spinel CdIn2O4 (space group Fd-3m) by HSEsol -> calculated energy band gap 2.6 eV